1. monoclinic sulphuric acid (C2/c, no. 15): a symmetry test for polarity (on r2SCAN+D4's structure) intrinsic coercive field 0.0 MV/cm
2. Mg2ZnBN3 (P63/mmc): r2SCAN+rVV10 with independent particles and HSE06's gap, at long wavelengths long-wavelength birefringence in the independent-particle approximation 0.061, independent-particle refractive index in the long-wavelength limit 2.03
3. tetragonal PtRa4Se3 (P4/mmm, no. 123): r2SCAN+rVV10 frequency of the lowest-lying optical mode 27 1/cm, highest optical phonon frequency for q → 0 including the nonanalytic term 151 1/cm
4. tetragonal thallium gallium selenide (I4/mcm, no. 140): r2SCAN+rVV10 electron DOS mass 0.377 m_e, m*e along the lightest axis 0.265 m_e, largest principal value of the conduction-band effective mass tensor 0.468 m_e, CB to CB+1 separation ΔE at the CBM k-point 2.13 eV, density of states effective mass of holes mdh 1.125 m_e, effective hole mass mh* along the direction of smallest mass 0.401 m_e